Calculated properties

| compound | system | theory | remark | minimum E_seg with respect to an equivalent bulk NiSi site (negative if bound) [eV] |
|---|---|---|---|---|
| substitutional Zn (Ni site) at the (011) twin boundary of NiSi in the MnP structure | 1.51 solutes per nm² of boundary | RPBE | not checked against measurements | -0.53 |